DFT results

Y3CBi in No. 221 / DFT-r2SCAN / bulk modulus: 79 GPa
L12 Ni3Ge / DFT-r2SCAN / bulk modulus: 215 GPa